First-principles data

Ir3RuO8 (space group Immm, no. 71) was studied in r²SCAN-L, where its density of states within about 0.4 eV of the Fermi energy equals 0.483 states/eV per atom.